{"formula": "4H-CSi", "case": "Mg-Sc pair (Mg_Si–Sc_Si), 4H polytype, charge -1, spin 1, on the hexagonal site of Si and the quasi-cubic site of Si, about C1 symmetry, nucleus: C with 3 Si at 1.85 to 1.86 Å and 1 Mg at 2.14 Å, 3.3 Å from the atom with the most spin", "xc": "HSE", "remark": "the ground state is unsure", "A_iso(¹³C) [MHz]": 22.9, "¹³C anisotropic hyperfine parameter b (A∥ = a + 2b) [MHz]": 24.9, "local spin population from Voronoi analysis [electrons]": 0.520, "site-projected net spin of s character (PAW sphere) [electrons]": 0.016, "p-projected spin magnetization within the atom's PAW sphere [electrons]": 0.282}
{"formula": "diamond (C)", "case": "W on a lattice site, charge +1, spin 1/2, about D2d symmetry, nucleus: C with 4 C at 1.53 to 1.56 Å, 2.97 Å from the atom with the most spin, mean of 4 alike", "xc": "HSE", "A_iso(¹³C) [MHz]": -1.57, "¹³C anisotropic hyperfine parameter b (A∥ = a + 2b) [MHz]": 0.56, "local spin population from Voronoi analysis [electrons]": -0.001, "p-projected spin magnetization within the atom's PAW sphere [electrons]": -0.001}